First-principles data

Within r2SCAN meta-GGA, Cs2NaS4Ta in #70 is found to have a formation energy per atom of -1.46 eV atom⁻¹.